DFT results

Crystal	System	Theory	Remark	net Rh deposition per ALD cycle at 100 °C [atoms/nm²]
Rh(211) surface under thermal ALD of Rh with [RhCl(CO)₂]2 and N₂H₄ supplied in turn	doses: 10 Pa for 2 s then 100 Pa for 10 s, with 5 s purges	a mean-field microkinetic model on RPBE//rev-vdW-DF2 (worse than guessing on published processes)	this model missed its lab check; every site acts as a step edge in the model; the model has no sink for the precursor's carbon, so any that stays limits growth; self-limited growth	5.1